Simulation summary

## SiSn [P6₃mc]
PBEsol results
theoretical density: 4.521 g/cm^3
mean NN distance: 2.593 angstrom
cell length a: 4.228 angstrom
lattice parameter c: 6.964 angstrom
shortest interatomic distance involving Sn: 2.593 angstrom

## HfZrF₈ [P2]
PBE+D3(BJ) results
theoretical density: 5.561 g/cm^3
mean NN distance: 2.123 angstrom
cell length a: 4.998 angstrom
b lattice parameter: 4.986 angstrom
lattice parameter c: 5.630 angstrom
lattice parameter β (conventional cell): 116.2 °

## Al₂NP [Pmc2₁]
PBE results
theoretical density: 2.739 g/cm^3
mean NN distance: 2.038 angstrom
cell length a: 3.493 angstrom
b lattice parameter: 6.077 angstrom
lattice parameter c: 5.651 angstrom
mean bond length between the Al site and its 2 nearest neighbours: 1.958 angstrom

## β-palladium hydride, (001) biaxial strain, ε = +1.6%
r2SCAN results
theoretical density: 10.24 g/cm^3
mean NN distance: 2.001 angstrom
d_min(Pd–first shell): 2.001 angstrom
longest Pd bond length in the first coordination shell: 2.086 angstrom
εzz (z normal to the (001) plane): -2.565 %

## RbLiGe₂ [Imm2]
PBEsol results
theoretical density: 2.522 g/cm^3
mean NN distance: 2.689 angstrom
cell length a: 4.753 angstrom
b lattice parameter: 8.794 angstrom
lattice parameter c: 7.488 angstrom
mean bond length between the Rb site and its 8 nearest neighbours: 3.667 angstrom

## PdNiGe2 [P21/m]
PBEsol results
theoretical density: 8.881 g/cm^3
mean NN distance: 2.387 angstrom
cell length a: 5.522 angstrom
b lattice parameter: 3.507 angstrom
lattice parameter c: 5.993 angstrom
lattice parameter β (conventional cell): 90.27 °

## TaSbO₅ [Pmmm]
PBEsol results
theoretical density: 6.576 g/cm^3
mean NN distance: 1.939 angstrom
cell length a: 3.843 angstrom
b lattice parameter: 3.847 angstrom
lattice parameter c: 13.08 angstrom
mean bond length between the Sb site and its 6 nearest neighbours: 1.986 angstrom

## AuAlSb₄O₁₂ [P2/m]
PBE results
theoretical density: 6.691 g/cm^3
mean NN distance: 2.029 angstrom
cell length a: 4.572 angstrom
b lattice parameter: 9.342 angstrom
lattice parameter c: 5.247 angstrom
lattice parameter β (conventional cell): 90.35 °

## RbSn2PCl6 [P4/mmm]
PBEsol results
theoretical density: 3.140 g/cm^3
mean NN distance: 2.863 angstrom
cell length a: 5.277 angstrom
lattice parameter c: 10.76 angstrom
mean bond length between the Sn site and its 6 nearest neighbours: 2.665 angstrom

## RuCu₂ [I4/mmm]
PBE results
theoretical density: 9.932 g/cm^3
mean NN distance: 2.560 angstrom
cell length a: 2.560 angstrom
lattice parameter c: 11.64 angstrom
mean bond length between the Ru site and its 12 nearest neighbours: 2.642 angstrom

## TiHfCN [R3m]
PBEsol results
theoretical density: 9.757 g/cm^3
mean NN distance: 2.186 angstrom
cell length a: 3.125 angstrom
lattice parameter c: 15.24 angstrom
mean bond length between the Hf site and its 6 nearest neighbours: 2.239 angstrom

## MgZnO2 [P3m1]
PBEsol results
theoretical density: 4.273 g/cm^3
mean NN distance: 1.971 angstrom
cell length a: 3.265 angstrom
lattice parameter c: 5.124 angstrom
mean bond length between the Mg site and its 4 nearest neighbours: 1.970 angstrom

## VNbO4 [P21]
PBEsol results
theoretical density: 5.752 g/cm^3
mean NN distance: 1.996 angstrom
cell length a: 4.909 angstrom
b lattice parameter: 4.970 angstrom
lattice parameter c: 5.022 angstrom
lattice parameter β (conventional cell): 101.6 °

## SnTiO₂ [P6̄]
PBE results
theoretical density: 5.625 g/cm^3
mean NN distance: 2.118 angstrom
cell length a: 5.963 angstrom
lattice parameter c: 5.710 angstrom
mean first-shell distance ⟨R⟩ for the Sn site: 2.724 angstrom

## NaGaS₂ [I4/mcm]
PBEsol results
theoretical density: 3.305 g/cm^3
mean NN distance: 2.503 angstrom
cell length a: 7.182 angstrom
lattice parameter c: 6.111 angstrom

## Y₃GaN₄ [P4̄3m]
PBE results
theoretical density: 4.901 g/cm^3
mean NN distance: 2.140 angstrom
cell length a: 5.104 angstrom
mean bond length between the Ga site and its 4 nearest neighbours: 2.067 angstrom

## CrMn3Zn4 [P4/mmm]
PBEsol results
remark: not the ground state
theoretical density: 7.668 g/cm^3
mean NN distance: 2.560 angstrom
cell length a: 5.916 angstrom
lattice parameter c: 2.960 angstrom
mean bond length between the Cr site and its 14 nearest neighbours: 2.735 angstrom

## PtWSe₄ [P3m1]
rev-vdW-DF2 results
theoretical density: 8.888 g/cm^3
mean NN distance: 2.543 angstrom
cell length a: 3.552 angstrom
lattice parameter c: 11.88 angstrom
mean bond length between the W site and its 6 nearest neighbours: 2.588 angstrom

## potassium cobalt fluoride [P4/mmm], pressure: 6 GPa
r2SCAN results
theoretical density: 4.164 g/cm^3
mean NN distance: 2.138 angstrom
d_min(K–first shell): 2.787 angstrom
longest K bond length in the first coordination shell: 2.800 angstrom
relative volume change: -5.787 %
measured: KCoF3 (cubic perovskite, Pm-3m) at ambient pressure: density 3.821 g/cm³ (298 K, X-ray density)

## indium monosulfide [P6₃/mmc], optimized from the NiAs prototype
PBE+D3(BJ) results
theoretical density: 5.494 g/cm^3
mean NN distance: 2.820 angstrom
cell length a: 3.818 angstrom
lattice parameter c: 7.033 angstrom
shortest interatomic distance involving In: 2.820 angstrom
measured: InS (Pnnm): density 5.18 g/cm³

## Cd₂Sn₂AsP₃ [Cm]
r2SCAN results
theoretical density: 4.966 g/cm^3
mean NN distance: 2.529 angstrom
cell length a: 11.80 angstrom
b lattice parameter: 8.442 angstrom
lattice parameter c: 8.460 angstrom
lattice parameter β (conventional cell): 90.15 °

## Sn₂PbSiO₈ [P2]
r2SCAN results
theoretical density: 7.461 g/cm^3
mean NN distance: 1.905 angstrom
cell length a: 4.615 angstrom
b lattice parameter: 5.656 angstrom
lattice parameter c: 5.123 angstrom
lattice parameter β (conventional cell): 91.01 °

## WReS₂Te₂ [P6̄m2]
rev-vdW-DF2 results
theoretical density: 8.822 g/cm^3
mean NN distance: 2.570 angstrom
cell length a: 3.403 angstrom
lattice parameter c: 12.94 angstrom
mean bond length between the W site and its 6 nearest neighbours: 2.718 angstrom

## Re₂MoO₉ [P4/mmm]
PBE results
theoretical density: 6.173 g/cm^3
mean NN distance: 1.890 angstrom
cell length a: 3.799 angstrom
lattice parameter c: 11.41 angstrom
mean bond length between the Re site and its 6 nearest neighbours: 1.896 angstrom